Simulation summary

According to HSE06, the boron interstitial (B_i) in ordered In0.25Al0.75P (space group #215) (alloy with ordered site occupancies) (remark: a lower state may be missing; the host's gap may be too narrow; this method missed its lab check) has a transition level (3+/+) above Ev of 0.45 eV and a transition level (3+/+) below Ec of 1.95 eV.